Computed values

G0W0@ωB97X-D3(BJ)//ωB97X-D3(BJ) gives gaseous HfCl3I (name: trichloroiodohafnium) (remark: not checked against measurements) an IE of occupied level 1, numbered from the top with degenerate levels merged of 10.5 eV, an IE of occupied level 2, numbered from the top with degenerate levels merged of 11.7 eV, an IE of occupied level 3, numbered from the top with degenerate levels merged of 12.1 eV, an IE of occupied level 4, numbered from the top with degenerate levels merged of 12.5 eV, an IE of occupied level 5, numbered from the top with degenerate levels merged of 13.0 eV and an IE of occupied level 6, numbered from the top with degenerate levels merged of 13.5 eV.